Relaxed structures from a DFT study of an N vacancy near the interface of SiO2 on the polar faces of Al0.25Ga0.75N

They can include metastable forms and reference structures, such as a clean host or a free molecule. Learned potentials proposed many of the starting structures, and made any amorphous part.

A periodic cell (Al20Ga59H6N74O73Si33, charge +3), relaxed in HSE06:
265
Lattice="11.4786 0 0 -0.4415 11.4701 0 0.8757 -0.6175 24.9292" pbc="T T T"
N 8.511 7.172 0.491
N 2.324 8.826 0.483
N 4.642 11.06 0.629
N 9.422 4.151 0.714
N 3.313 5.705 0.749
N 0.183 6.437 0.741
N 5.434 7.926 0.721
N 6.256 4.885 0.777
N 1.906 0.408 0.906
N 7.243 1.895 0.913
N 1.052 3.384 0.882
N 10.772 9.556 0.874
N 7.799 10.316 0.883
N 10.387 1.127 0.966
N 4.154 2.682 0.993
Ga 10.31 7.703 1.242
Ga 4.112 9.295 1.236
Ga 3.766 0.837 1.342
Ga 8.047 5.403 1.256
Ga 1.943 7.022 1.287
Ga 7.238 8.502 1.314
Al 1.073 10.054 1.29
Ga 6.81 0.075 1.379
Ga 9.032 2.389 1.431
Ga 2.806 3.964 1.444
Ga 11.174 4.69 1.358
Al 5.036 6.163 1.396
Al 0.61 1.646 1.478
Ga 5.929 3.165 1.525
Al 9.506 10.847 1.458
N 10.294 7.708 3.239
N 1.121 9.968 3.224
N 3.751 0.842 3.335
N 11.19 4.678 3.312
N 8.056 5.44 3.263
N 5.027 6.206 3.307
N 1.993 6.998 3.286
N 7.183 8.471 3.278
N 4.13 9.218 3.265
N 9.466 10.782 3.342
N 6.795 0.074 3.351
N 0.644 1.633 3.351
N 8.995 2.395 3.388
N 5.931 3.195 3.448
N 2.827 3.986 3.388
Ga 1.963 0.312 3.871
Ga 10.345 1.111 3.941
Ga 9.413 4.205 3.932
Al 6.344 4.968 3.932
Al 3.283 5.737 3.921
Ga 0.185 6.467 3.88
Ga 8.534 7.207 3.9
Al 5.45 7.972 3.87
Al 2.4 8.742 3.888
Ga 10.803 9.485 3.869
Ga 7.687 10.253 3.919
Ga 4.596 11.005 3.934
Ga 7.231 1.865 3.979
Ga 4.141 2.653 3.951
Ga 1.05 3.427 3.956
N 1.953 0.321 5.833
N 6.352 4.958 5.846
N 3.258 5.738 5.841
N 5.448 8.003 5.8
N 2.422 8.717 5.832
N 10.798 9.495 5.84
N 10.34 1.092 5.9
N 7.213 1.827 5.938
N 4.135 2.645 5.911
N 1.018 3.426 5.901
N 9.464 4.202 5.895
N 0.206 6.428 5.876
N 8.541 7.227 5.873
N 7.653 10.284 5.907
N 4.624 10.992 5.972
Ga 3.692 0.853 6.434
Ga 9.008 2.393 6.445
Al 1.945 6.958 6.423
Al 4.157 9.202 6.42
Ga 1.082 10.015 6.447
Al 6.823 0.075 6.464
Ga 0.643 1.608 6.466
Ga 5.916 3.178 6.484
Ga 2.795 3.947 6.465
Al 11.205 4.673 6.463
Ga 8.108 5.446 6.527
Ga 5.034 6.227 6.503
Ga 10.325 7.717 6.45
Ga 7.202 8.482 6.501
Ga 9.458 10.758 6.455
N 1.955 6.934 8.343
N 6.809 0.084 8.445
N 3.689 0.868 8.449
N 0.69 1.548 8.428
N 8.993 2.369 8.381
N 2.832 3.889 8.421
N 11.205 4.625 8.368
N 10.296 7.738 8.411
N 4.202 9.188 8.38
N 1.105 10.076 8.431
N 9.454 10.741 8.437
N 5.885 3.209 8.467
N 8.065 5.418 8.504
N 5.085 6.233 8.523
N 7.159 8.46 8.507
Ga 4.568 11.016 8.659
Ga 10.345 1.107 8.925
Ga 0.139 6.429 8.919
Ga 2.393 8.729 8.912
Ga 7.236 1.925 8.994
Al 4.14 2.657 8.951
Ga 9.44 4.133 9.04
Ga 3.301 5.657 9.027
Ga 10.825 9.49 9.033
Ga 7.692 10.226 9.017
Al 1.98 0.342 9.066
Ga 1.057 3.353 9.055
Al 6.342 4.941 9.134
Ga 8.545 7.209 9.115
Al 5.454 7.979 9.176
N 10.328 1.125 10.827
N 4.118 2.672 10.797
N 0.175 6.453 10.846
N 2.397 8.66 10.852
N 7.25 1.88 11.004
N 1.008 3.245 11.032
N 9.444 4.028 10.977
N 3.224 5.687 11.027
N 10.87 9.535 11.036
N 2.048 0.352 11.053
N 6.329 4.909 11.11
N 8.558 7.217 11.072
N 7.7 10.266 11.074
Al 1.895 6.919 11.152
N 5.374 8.084 11.197
O 4.582 10.975 11.305
Ga 6.84 0.105 11.363
Ga 9.537 10.83 11.371
Ga 11.223 4.64 11.507
Ga 3.786 1.025 11.637
Al 0.547 1.462 11.6
Al 9.046 2.284 11.605
Ga 5.825 3.083 11.566
Ga 1.196 10.006 11.599
Ga 2.757 3.869 11.658
Ga 8.179 5.366 11.654
Ga 10.376 7.7 11.719
Al 3.937 9.261 11.717
Ga 4.978 6.186 11.813
Ga 7.249 8.464 11.783
O 5.1 1.83 13.033
O 11.536 0.599 13.101
O 2.617 9.755 13.079
O 9.131 1.653 13.241
H 2.889 3.698 13.174
O 11.4 5.197 13.223
H 10.588 7.89 13.232
O 8.692 5.189 13.373
O 4.999 6.061 13.635
O 7.536 8.692 13.598
Si 10.222 0.787 14.067
Si 10.098 5.235 14.143
O 9.11 10.741 14.314
O 3.229 7.7 14.521
Si 5.195 2.257 14.638
Si 2.957 9.275 14.647
O 6.316 3.453 14.681
Si 7.974 9.658 14.768
O 4.335 10.093 14.798
Si 4.095 6.375 14.931
O 10.194 3.979 15.129
O 10.057 6.589 15.093
O 3.734 2.676 15.158
O 2.999 5.205 15.191
O 5.709 0.994 15.487
O 10.69 1.437 15.455
O 6.766 10.362 15.533
O 1.171 3.212 15.616
Si 2.688 3.741 15.813
O 7.647 5.742 15.752
O 1.903 9.543 15.819
Si 5.27 10.894 15.842
Si 11.091 2.939 15.948
Si 7.046 4.193 15.95
Si 8.839 6.801 16.086
O 8.656 8.636 16.064
O 4.94 6.682 16.312
O 8.115 3.173 16.581
O 10.991 9.747 16.64
O 5.867 4.383 17.035
Si 1.028 9.421 17.192
Si 9.532 9.628 17.281
O 4.7 10.586 17.299
O 2.914 3.808 17.381
O 10.589 3.086 17.488
O 8.647 10.958 17.477
Si 5.477 5.841 17.63
O 9.235 6.644 17.615
Si 9.019 3.109 17.938
O 1.056 7.961 17.91
O 1.508 10.561 18.239
O 6.79 6.405 18.428
O 4.303 5.651 18.696
O 9.702 9.023 18.746
Si 8.419 0.189 18.842
O 8.691 1.766 18.756
O 8.607 4.402 18.822
Si 3.054 4.616 18.758
Si 8.326 5.995 18.817
Si 5.303 -0.443 18.867
O 6.869 -0.117 18.962
O 1.751 5.551 18.987
O 4.488 0.933 19.113
Si 1.347 7.09 19.287
Si 1.691 -0.369 19.77
O 3.35 3.441 19.806
O 4.407 9.761 19.778
O 2.106 1.171 19.997
O 2.591 7.814 20.005
O 9.086 -0.499 20.141
Si 3.579 1.872 20.102
Si 9.869 9.934 20.114
O 11.17 10.866 20.069
O 8.834 6.614 20.197
O 11.502 6.993 20.23
Si 3.248 9.106 20.726
O 2.098 10.239 20.829
Si 10.107 7.206 21.018
O 9.91 8.805 21.238
O 4.354 1.909 21.509
O 5.818 -0.23 22.102
O 3.645 8.654 22.233
O 10.036 6.504 22.493
Si 5.257 1.176 22.612
O 5.383 4.227 23.24
O 6.134 8.65 23.211
O 11.464 4.337 23.307
O 1.587 7.307 23.277
O 10.239 1.933 23.406
O 6.439 1.957 23.403
O 8.796 4.123 23.424
O 2.777 4.683 23.379
O 7.391 6.266 23.417
Ga 6.038 10.393 23.545
O 8.223 -0.556 23.615
O 1.569 0.862 23.55
O 4.666 6.628 23.585
O 8.734 8.338 23.599
Si 2.74 8.364 23.573
Ga 7.033 3.726 23.746
Ga 1.227 5.569 23.709
Si 8.949 6.748 23.676
O 2.058 9.851 23.722
O 10.354 10.347 23.663
O 4.149 0.656 23.754
Si 10.227 3.476 23.821
Ga 11.298 0.593 23.909
Si 4.223 5.079 23.872
Si 6.147 7.242 23.87
Si 8.881 9.858 24.04
Si 2.748 -0.062 24.072
H 8.081 1.245 24.818
H 1.959 2.745 24.787
H 11.591 9.04 24.784
H 5.13 2.093 24.908

A periodic cell (Al20Ga59H6N74O73Si33, charge +2, net moment 1 μB), relaxed in HSE06:
265
Lattice="11.4786 0 0 -0.4415 11.4701 0 0.8757 -0.6175 24.9292" pbc="T T T"
N 8.469 7.171 0.504
N 2.279 8.822 0.454
N 4.59 11.05 0.598
N 9.372 4.146 0.703
N 3.269 5.702 0.731
N 0.135 6.432 0.716
N 5.399 7.914 0.698
N 6.212 4.879 0.759
N 1.854 0.4 0.879
N 7.19 1.89 0.883
N 1.006 3.38 0.864
N 10.73 9.548 0.85
N 7.747 10.302 0.854
N 10.34 1.124 0.951
N 4.103 2.681 0.972
Ga 7.998 5.397 1.246
Ga 10.265 7.698 1.227
Ga 4.067 9.282 1.204
Ga 6.76 0.069 1.344
Ga 3.715 0.834 1.313
Ga 11.125 4.684 1.335
Ga 1.896 7.018 1.259
Ga 7.188 8.495 1.305
Al 1.028 10.048 1.27
Ga 8.977 2.381 1.406
Ga 2.758 3.962 1.427
Al 4.991 6.157 1.379
Al 9.455 10.84 1.422
Al 0.563 1.641 1.46
Ga 5.877 3.158 1.505
N 7.994 5.433 3.249
N 10.236 7.702 3.216
N 4.071 9.21 3.226
N 1.065 9.965 3.204
N 6.733 0.074 3.308
N 3.69 0.841 3.301
N 0.591 1.631 3.335
N 11.134 4.673 3.293
N 4.968 6.2 3.293
N 1.938 6.992 3.265
N 7.119 8.467 3.262
N 9.403 10.777 3.307
N 8.929 2.392 3.36
N 5.868 3.189 3.426
N 2.773 3.981 3.373
Ga 10.74 9.483 3.836
Ga 1.913 0.309 3.858
Ga 10.28 1.108 3.901
Ga 4.083 2.642 3.943
Ga 0.998 3.427 3.939
Ga 9.352 4.197 3.91
Al 6.282 4.956 3.917
Al 3.225 5.729 3.907
Ga 0.128 6.465 3.853
Ga 8.471 7.204 3.876
Al 5.384 7.971 3.854
Al 2.348 8.739 3.865
Ga 7.617 10.257 3.891
Ga 4.535 11 3.901
Ga 7.166 1.857 3.961
N 1.894 0.319 5.825
N 6.278 4.944 5.83
N 3.19 5.723 5.835
N 0.141 6.431 5.845
N 8.466 7.224 5.841
N 5.368 8.004 5.784
N 2.36 8.713 5.809
N 10.716 9.492 5.801
N 10.263 1.096 5.852
N 7.136 1.822 5.915
N 4.068 2.631 5.907
N 0.962 3.433 5.892
N 9.396 4.2 5.871
N 7.565 10.29 5.865
N 4.548 10.986 5.891
Ga 3.656 0.822 6.45
Ga 0.561 1.606 6.416
Ga 8.929 2.388 6.425
Al 11.135 4.681 6.429
Al 1.878 6.957 6.393
Ga 10.248 7.712 6.412
Al 4.094 9.231 6.424
Ga 1.002 10.002 6.404
Ga 9.368 10.765 6.401
Al 6.714 0.067 6.456
Ga 5.846 3.165 6.497
Ga 2.745 3.929 6.471
Ga 8.032 5.444 6.499
Ga 4.972 6.224 6.479
Ga 7.129 8.49 6.471
N 11.128 4.649 8.332
N 1.879 6.932 8.316
N 6.689 0.084 8.383
N 3.629 0.85 8.441
N 0.584 1.565 8.372
N 8.916 2.376 8.358
N 10.207 7.723 8.367
N 4.123 9.211 8.372
N 0.993 10.053 8.384
N 9.347 10.755 8.358
N 5.808 3.192 8.488
N 2.78 3.876 8.48
N 7.977 5.42 8.468
N 5.015 6.219 8.499
N 7.08 8.467 8.46
Al 1.884 0.342 8.949
Ga 10.245 1.089 8.9
Ga 0.061 6.446 8.913
Ga 2.32 8.732 8.869
Ga 4.502 11.013 8.948
Ga 7.166 1.874 9.004
Al 4.094 2.6 9.002
Ga 0.946 3.361 8.972
Ga 9.357 4.152 9
Ga 3.234 5.696 8.984
Ga 10.674 9.494 8.957
Ga 7.575 10.268 8.977
Al 6.275 4.926 9.143
Ga 8.451 7.212 9.078
Al 5.376 7.978 9.124
N 1.866 0.331 10.842
N 10.236 1.111 10.811
N 11.572 6.479 10.839
N 2.287 8.684 10.824
N 4.056 2.589 10.916
N 9.394 4.093 10.924
N 7.587 10.293 10.942
N 7.229 1.858 10.957
N 0.946 3.28 10.996
N 8.456 7.23 11.034
N 10.679 9.524 10.956
N 6.279 4.906 11.121
N 3.153 5.71 11.063
N 5.29 8.044 11.099
O 4.477 10.944 11.085
Ga 2.713 3.873 11.25
Al 1.798 6.949 11.213
Ga 0.995 10.016 11.256
Ga 9.374 10.831 11.41
Al 0.483 1.479 11.474
Al 8.993 2.357 11.518
Ga 11.143 4.678 11.527
Ga 5.846 3.058 11.624
Ga 7.136 8.511 11.633
Ga 6.787 0.145 11.681
Ga 8.136 5.396 11.69
Ga 10.25 7.714 11.709
Al 3.892 9.219 11.694
Ga 3.519 0.909 11.767
Ga 4.962 6.204 11.834
O 11.661 0.88 13.077
O 5.615 2.037 13.159
O 9.277 2.119 13.213
O 11.476 5.184 13.231
H 10.459 7.896 13.222
O 2.97 9.283 13.194
H 3.317 0.693 13.263
O 8.812 5.36 13.363
O 7.26 9.004 13.427
O 4.97 6.177 13.649
O 9.001 11.072 13.68
Si 10.305 1.109 13.916
Si 7.49 10.464 13.971
Si 10.187 5.287 14.2
Si 5.349 2.521 14.685
O 3.815 3.048 14.805
Si 3.165 9.31 14.821
O 6.491 3.647 14.916
O 4.212 10.532 14.949
Si 4.322 6.415 15.116
O 10.275 4 15.163
O 2.995 5.447 15.224
O 10.232 6.565 15.215
O 3.827 7.933 15.247
O 6.785 10.903 15.311
O 10.742 1.482 15.411
O 1.282 3.303 15.615
Si 2.781 3.916 15.73
O 5.557 1.351 15.775
O 1.864 9.503 15.767
Si 5.715 -0.236 15.917
Si 11.203 2.97 15.96
O 7.958 5.557 16.015
Si 7.321 4.065 16.235
O 5.307 6.276 16.407
Si 9.106 6.673 16.363
O 8.7 8.257 16.509
O 8.36 2.933 16.728
O 10.938 9.681 16.673
Si 0.996 9.393 17.15
O 3.212 3.859 17.263
O 6.242 4.131 17.441
Si 9.501 9.385 17.379
O 5.046 10.663 17.382
O 10.819 3.024 17.535
O 8.564 10.692 17.631
Si 5.789 5.631 17.836
O 9.646 6.243 17.82
O 1.097 7.953 17.926
Si 9.277 2.911 18.081
O 1.498 10.55 18.187
O 7.095 6.243 18.617
Si 3.228 4.605 18.694
O 1.928 5.554 18.849
O 4.529 5.568 18.827
O 9.082 1.537 18.88
O 9.893 8.882 18.863
Si 5.463 -0.418 18.968
Si 8.543 0.026 18.998
O 8.816 4.136 19.041
Si 8.622 5.749 18.983
O 4.526 0.889 19.138
O 6.972 0.028 19.254
Si 1.473 7.056 19.252
Si 1.733 -0.399 19.724
O 3.357 3.392 19.725
O 4.538 9.736 19.797
O 2.128 1.145 19.966
O 2.73 7.785 19.955
Si 3.594 1.843 20.076
O 11.238 10.839 20.131
Si 10.017 9.802 20.197
O 11.721 6.853 20.317
O 8.715 10.736 20.289
O 9.075 6.421 20.365
Si 3.338 9.087 20.693
O 2.189 10.217 20.754
Si 10.335 7.098 21.116
O 10.173 8.693 21.338
O 4.334 1.926 21.505
O 5.756 -0.24 22.103
O 3.649 8.646 22.233
Si 5.222 1.178 22.607
O 10.187 6.474 22.642
O 5.347 4.2 23.236
O 6.14 8.633 23.19
O 11.483 4.24 23.315
O 1.563 7.299 23.251
O 6.417 1.943 23.395
O 10.161 1.905 23.41
O 8.774 4.116 23.404
O 2.746 4.696 23.357
O 7.405 6.255 23.403
O 1.521 0.863 23.53
Si 2.704 8.368 23.539
Ga 5.997 10.373 23.523
O 8.181 -0.57 23.594
O 4.67 6.608 23.559
O 8.73 8.323 23.556
O 4.1 0.672 23.744
Ga 7.009 3.717 23.725
Ga 1.179 5.56 23.68
Si 8.965 6.74 23.684
O 2.021 9.855 23.678
O 10.315 10.34 23.667
Si 10.193 3.451 23.811
Si 6.147 7.223 23.845
Ga 11.254 0.586 23.888
Si 4.194 5.073 23.851
Si 2.702 -0.062 24.045
Si 8.838 9.842 24.012
H 8.027 1.248 24.788
H 1.909 2.742 24.769
H 11.55 9.028 24.76
H 5.075 2.101 24.888

A periodic cell (Al20Ga59H6N74O73Si33, charge +2, net moment 1 μB), relaxed in HSE06:
265
Lattice="11.4786 0 0 -0.4415 11.4701 0 0.8757 -0.6175 24.9292" pbc="T T T"
N 8.483 7.162 0.484
N 2.293 8.812 0.465
N 4.609 11.041 0.611
N 9.389 4.135 0.699
N 3.285 5.69 0.731
N 0.153 6.422 0.721
N 5.409 7.906 0.703
N 6.228 4.868 0.764
N 1.87 0.389 0.891
N 7.208 1.878 0.898
N 1.02 3.366 0.868
N 10.74 9.538 0.861
N 7.763 10.298 0.866
N 10.353 1.114 0.958
N 4.121 2.665 0.978
Ga 8.016 5.389 1.25
Ga 10.28 7.685 1.236
Ga 4.082 9.274 1.225
Ga 3.732 0.819 1.331
Ga 11.142 4.673 1.344
Ga 1.913 7.004 1.276
Ga 7.204 8.486 1.311
Al 1.04 10.035 1.285
Ga 6.775 0.059 1.371
Ga 8.994 2.373 1.424
Ga 2.775 3.947 1.432
Al 5.006 6.146 1.387
Al 9.47 10.83 1.444
Al 0.577 1.628 1.474
Ga 5.894 3.146 1.518
N 8.015 5.415 3.25
N 10.254 7.681 3.224
N 4.092 9.19 3.24
N 1.084 9.942 3.213
N 6.755 0.051 3.33
N 3.712 0.817 3.31
N 0.607 1.608 3.341
N 11.152 4.653 3.294
N 4.99 6.181 3.295
N 1.957 6.971 3.271
N 7.142 8.448 3.268
N 9.422 10.757 3.325
N 8.95 2.371 3.376
N 5.89 3.17 3.436
N 2.791 3.96 3.372
Ga 1.932 0.288 3.869
Ga 10.303 1.086 3.927
Ga 1.015 3.405 3.946
Ga 9.373 4.18 3.923
Al 6.304 4.939 3.93
Al 3.247 5.706 3.916
Ga 0.147 6.441 3.871
Ga 8.491 7.182 3.892
Al 5.407 7.948 3.868
Al 2.367 8.715 3.879
Ga 10.761 9.461 3.855
Ga 7.64 10.233 3.917
Ga 4.555 10.98 3.927
Ga 7.185 1.837 3.98
Ga 4.101 2.621 3.95
N 1.917 0.29 5.823
N 6.305 4.921 5.84
N 3.217 5.696 5.83
N 5.399 7.973 5.794
N 2.385 8.68 5.816
N 10.743 9.461 5.817
N 10.29 1.062 5.876
N 7.159 1.789 5.934
N 4.088 2.601 5.9
N 0.978 3.4 5.885
N 9.419 4.173 5.878
N 0.163 6.396 5.858
N 8.492 7.193 5.857
N 7.596 10.257 5.896
N 4.576 10.957 5.92
Ga 0.597 1.579 6.442
Ga 8.956 2.362 6.433
Al 1.906 6.919 6.41
Ga 10.275 7.681 6.434
Al 4.12 9.191 6.435
Ga 1.034 9.977 6.417
Ga 9.402 10.73 6.437
Al 6.747 0.035 6.484
Ga 3.668 0.8 6.464
Ga 5.858 3.141 6.498
Ga 2.759 3.901 6.474
Al 11.161 4.638 6.455
Ga 8.059 5.41 6.524
Ga 4.99 6.194 6.504
Ga 7.154 8.452 6.495
N 1.911 6.881 8.322
N 6.735 0.04 8.439
N 3.642 0.815 8.448
N 0.625 1.522 8.386
N 8.943 2.342 8.359
N 2.793 3.837 8.429
N 11.155 4.585 8.354
N 10.239 7.689 8.386
N 4.157 9.16 8.377
N 1.041 10.019 8.383
N 9.393 10.708 8.411
N 5.822 3.166 8.475
N 8.014 5.377 8.495
N 5.041 6.189 8.517
N 7.113 8.422 8.492
Ga 10.288 1.075 8.901
Ga 0.091 6.389 8.901
Ga 2.345 8.683 8.871
Ga 4.505 10.972 8.902
Al 1.907 0.298 9.009
Ga 7.187 1.882 8.979
Al 4.085 2.59 9.013
Ga 1.01 3.312 9.048
Ga 9.391 4.098 9.042
Ga 3.26 5.609 9.031
Ga 10.759 9.448 8.991
Ga 7.628 10.197 9.005
Al 6.295 4.893 9.149
Ga 8.49 7.167 9.111
Al 5.406 7.939 9.166
N 10.251 1.09 10.801
N 0.123 6.413 10.822
N 2.333 8.617 10.809
N 1.872 0.278 10.915
N 4.062 2.603 10.865
N 7.226 1.845 10.954
N 0.96 3.205 11.02
N 9.402 4.001 10.982
N 3.183 5.655 11.031
N 10.78 9.473 10.986
O 4.576 10.857 11.027
N 6.3 4.867 11.117
Al 1.843 6.877 11.139
N 8.503 7.179 11.067
N 7.645 10.235 11.063
N 5.34 8.028 11.18
Ga 6.773 0.085 11.321
Ga 9.477 10.792 11.333
Al 0.476 1.412 11.546
Ga 11.186 4.603 11.505
Ga 1.111 9.961 11.462
Al 8.992 2.252 11.592
Ga 5.796 3.03 11.604
Ga 2.717 3.827 11.676
Ga 8.143 5.332 11.685
Ga 10.319 7.658 11.693
Al 3.897 9.213 11.657
Ga 3.528 1 11.828
Ga 4.951 6.147 11.811
Ga 7.207 8.44 11.782
O 11.5 0.572 13.067
O 5.472 1.985 13.131
O 2.721 9.599 13.059
O 9.13 1.688 13.249
H 2.786 3.74 13.204
O 11.437 5.199 13.206
H 10.563 7.862 13.198
O 8.747 5.237 13.393
O 5.028 6.105 13.638
O 7.563 8.71 13.595
Si 10.224 0.813 14.06
Si 10.157 5.277 14.156
O 9.104 10.78 14.362
Si 5.386 2.37 14.7
Si 3.038 9.339 14.67
O 6.438 3.609 14.834
O 3.441 7.8 14.771
Si 7.98 9.676 14.773
O 4.288 10.341 14.832
Si 4.213 6.397 14.995
O 10.136 6.642 15.102
O 3.882 2.759 15.155
O 10.301 4.054 15.184
O 3.064 5.267 15.22
O 10.754 1.49 15.418
O 6.758 10.349 15.54
O 5.864 1.117 15.606
O 1.286 3.224 15.627
Si 2.801 3.779 15.809
O 1.896 9.594 15.778
Si 11.198 2.968 15.945
O 7.774 5.771 15.863
Si 5.315 11.007 15.876
Si 7.198 4.228 16.105
Si 8.95 6.852 16.134
O 8.692 8.667 16.091
O 5.113 6.582 16.363
O 8.281 3.174 16.649
O 11.007 9.808 16.662
Si 1.058 9.475 17.167
O 6.084 4.356 17.268
Si 9.55 9.675 17.302
O 4.787 10.646 17.342
O 3.045 3.856 17.382
O 10.747 3.076 17.511
O 8.655 10.996 17.52
Si 5.615 5.831 17.736
O 9.369 6.704 17.661
O 1.085 8.019 17.907
Si 9.189 3.125 17.996
O 1.553 10.609 18.218
O 6.916 6.449 18.517
O 8.848 1.801 18.845
Si 3.135 4.665 18.76
O 4.404 5.681 18.769
O 9.726 9.057 18.764
Si 5.362 -0.372 18.901
Si 8.478 0.24 18.903
O 8.79 4.445 18.854
O 1.832 5.612 18.945
Si 8.462 6.031 18.854
O 6.914 0.015 19.037
O 4.509 0.985 19.129
Si 1.412 7.142 19.27
Si 1.728 -0.326 19.746
O 3.365 3.49 19.827
O 4.471 9.821 19.806
O 2.118 1.219 19.98
O 2.66 7.874 19.973
O 11.208 10.903 20.048
Si 3.588 1.918 20.107
Si 9.92 9.956 20.131
O 9.122 -0.497 20.19
O 8.941 6.644 20.245
O 11.597 7.015 20.258
Si 3.294 9.159 20.724
O 2.139 10.291 20.811
Si 10.209 7.234 21.058
O 10.019 8.835 21.261
O 4.34 1.93 21.527
O 5.794 -0.231 22.103
O 3.643 8.681 22.238
O 10.097 6.527 22.534
Si 5.233 1.171 22.619
O 5.368 4.22 23.225
O 1.584 7.289 23.244
O 6.128 8.635 23.194
O 11.451 4.306 23.298
O 6.416 1.946 23.412
O 10.207 1.919 23.389
O 8.776 4.114 23.4
O 2.758 4.675 23.359
O 7.391 6.26 23.397
O 1.538 0.851 23.534
Ga 6.008 10.376 23.54
O 8.194 -0.566 23.598
O 4.654 6.616 23.563
O 8.72 8.333 23.567
Si 2.717 8.361 23.558
O 4.115 0.639 23.745
Ga 7.015 3.717 23.741
Ga 1.205 5.555 23.694
Si 8.947 6.748 23.669
O 2.013 9.838 23.702
O 10.325 10.341 23.664
Si 10.202 3.461 23.808
Ga 11.268 0.586 23.906
Si 4.204 5.069 23.856
Si 6.137 7.227 23.853
Si 8.85 9.85 24.028
Si 2.711 -0.078 24.06
H 8.044 1.23 24.803
H 1.926 2.722 24.773
H 11.561 9.023 24.772
H 5.102 2.081 24.895
